When KAgC₂ in P4/mmm is calculated with r2SCAN meta-GGA, the main component Vzz of the EFG tensor at C is -4.68 ×10²¹ V/m² and the C quadrupolar asymmetry parameter ηQ is 0.00.